Q: What does r2SCAN give for vacancy-mediated migration of Re in RhAl (Pm-3m, No. 221) (Rh-site substitutional–vacancy pair, vacancy also on the Rh site) (remark: not checked against measurements)?
A: The solute–vacancy binding energy (positive = attractive) is -0.07 eV.

Q: What does r2SCAN give for Sn migration by the vacancy mechanism in Ni2Al3 (P-3m1) (on Al's site, paired with a vacancy of Al) (remark: not checked against measurements; the host rearranges differently round the pair and the lone vacancy; in the lowest pair an atom of Ni has filled the Al vacancy and left its own site empty)?
A: The solute–vacancy binding energy (positive = attractive) is 0.54 eV.

Q: What does RPBE on r2SCAN geometries give for vacancy-mediated migration of Si in NbAl3 (I4/mmm, No. 139) (Al-site substitutional–vacancy pair, vacancy also on the Al site) (remark: not checked against measurements)?
A: The solute–vacancy binding energy (positive = attractive) is 0.30 eV.

Q: What does PBEsol on r2SCAN geometries give for vacancy-mediated migration of Rh in TiTaN2 (I4_1/amd, No. 141) (alloy with ordered site occupancy, diffusing atom at a N lattice site, forming a pair with a missing N atom) (remark: not checked against measurements)?
A: The solute–vacancy binding energy (positive = attractive) is 0.68 eV.